Ga2SbBi (11-20) surface (space group R3m), film 11.2 angstroms in thickness
functional: r2SCAN
EA: 4.08 eV

TaWS2Se2 (space group P3m1), neutral interstitial fluorine, relative to the pure elements, supercell of 24 atoms
functional: r2SCAN
remark: doubtful: it includes the strain energy of another functional's geometry
formation enthalpy: -0.96 eV

Rb2KAsCl3F3 (space group Fmm2)
functional: SevenNet-l3i5+D3(BJ) (machine-learned potential)
E_form: -2.11 eV/atom

ZrO2 (100) surface (space group Pca2_1), film 10.5 angstroms in thickness
functional: PBEsol
ionization potential: 7.34 eV

Au2AgSn (space group P-6m2)
functional: PBEsol
lowest optical phonon frequency at Γ (imaginary shown as negative): 77.74 cm^-1

MgZn2O3 (space group R3), neutral missing magnesium atom (site 1 of 2), calculated in a cell of 24 atoms
functional: r2SCAN
total spin moment ms of the cell: 2 μ_B
largest atomic spin magnetic moment: 0.333 μ_B

ordered CdS0.8Se0.2 (11-20) surface (space group R3m), film 4.2 angstroms in thickness
functional: r2SCAN
ionization potential: 6.16 eV

ordered Mg0.5Zn0.5SiO3 (space group R3)
functional: PBE
E_form: -2.43 eV/atom

HfVS4 (space group P2/m), two-dimensional structure, layer count 2
functional: PBE+D3(BJ)
⟨dNN⟩: 2.414 Å
vertical distance between the top and bottom atoms: 8.614 Å
average layer-to-layer distance: 5.622 Å

ordered Mg0.25Zn0.75O (010) surface (space group Cm), film 4.9 angstroms in thickness
functional: r2SCAN
remark: doubtful: it includes the strain energy of another functional's geometry
surface energy: 1.31 J/m^2

2H-MoSe2 (space group P63/mmc), neutral Mo vacancy, 24-atom cell, Mo-rich
functional: LDA
remark: doubtful: it includes the strain energy of another functional's geometry
formation enthalpy: 5.15 eV

Li2BiAsO6 (space group R3)
functional: PBE
mean atomic volume: 11.5 Å³ per atom

HfZr3Se2S6 (space group C2)
functional: HSE06
remark: doubtful: it includes the strain energy of another functional's geometry
ΔH_mix relative to HfZr3S8 (C222) and HfZr3Se8 (C222): 13.68 meV per atom

GeSi8C3 (space group P3m1), neutral missing carbon atom (site 2 of 3), calculated in a cell of 36 atoms
functional: PBEsol
DOS within ~0.4 eV of EF: 0.175 states/eV per atom

ordered Zn0.25Cd0.25Hg0.5S0.75Se0.25 (space group Pmm2)
functional: LDA
mean atomic volume: 23.7 Å³ per atom

ordered PbS0.2Se0.8 (100) surface (space group Immm), film 4.4 angstroms in thickness
functional: PBE
EA: 3.34 eV

TiS2 (space group P-3m1), sheet, 2 layers
functional: LDA
vacuum work function: 6.06 eV

InSb-I, selenium-on-antimony substitution, 1/16 substitution
functional: PET-MAD-S 1.6 (machine-learned potential)
ΔE_sub: -0.50 eV

K2WBr5Cl (space group I4mm)
functional: PBE
mean atomic volume: 32.0 Å³ per atom

LiCuIn4 (space group I422)
functional: PBE
bulk modulus B: 46 GPa

Sn4GeC3 (space group P-43m)
functional: PBEsol
mean atomic volume: 18.7 Å³ per atom

Ni2AuBi (110) surface (space group Fm-3m), film 8.9 angstroms in thickness
functional: PBE
calculated Eg: 0.00 eV

trigonal LiNbO3
functional: r2SCAN
elastic stiffness coefficient c44: 58.78 GPa
Poisson's ratio (Voigt–Reuss–Hill average): 0.260
speed of sound (longitudinal, polycrystalline): 6.662 km s⁻¹
isotropic aggregate VS: 3.796 km s⁻¹
elastic Debye temperature θD: 572.2 K
experiment: C44 = 60 GPa (trigonal, 298 K), Poisson's ratio = 0.25, longitudinal speed of sound = 6.57 km/s (acoustic velocity for backward Brillouin scattering), transverse speed of sound = 3.57 km/s, Debye temperature = 569.2 K (293 K, from elastic constants, Hill average from single-crystal elastic constants, resonance)

alpha-MoTe2, iron-on-molybdenum substitution, 1/8 substitution
functional: r2SCAN+rVV10
ΔE_sub: 1.80 eV